Simulation summary

α-quartz SiO2 (space group P3221), F on O's site next to P on Si's site, charge +1, spin 1/2, about C1 symmetry, nucleus: O with 1 P at 1.53 Å and 1 Si at 1.68 Å, 1.53 Å from the atom with the most spin by r2SCAN on HSE06 geometries (remark: this charge is never the stable one) → eQV_zz/h at the ¹⁷O nucleus -6.96 MHz, net spin within the atom's Voronoi cell 0.103 electrons
HfO2 (space group Pca2_1, orthorhombic), vacancy on the O sublattice, charge -1, spin 1/2, on the O site with 4 Hf at a mean 2.18 Å, about C1 symmetry, nucleus: O with 3 Hf at 2.04 to 2.13 Å, 4.41 Å from the atom with the most spin by r2SCAN on HSE06 geometries (remark: the electron may be partly the host's own) → eQV_zz/h at the ¹⁷O nucleus 1.41 MHz, net spin within the atom's Voronoi cell 0.028 electrons